Computed values

HSE06 gives Ca(Al)–H(i) in wurtzite AlN (charge +1, spin 1/2, about C1 symmetry, nucleus: N with 4 Al at 1.85 to 1.90 Å, 2.82 Å from the atom with the most spin) a smallest-magnitude principal value of the ¹⁴N hyperfine tensor of 0.01 MHz, an intermediate-magnitude principal value of the ¹⁴N hyperfine tensor of 0.03 MHz, a largest-magnitude principal value of the ¹⁴N hyperfine tensor of 9.69 MHz and a core-polarization correction to the ¹⁴N Fermi-contact hyperfine coupling of -3.07 MHz.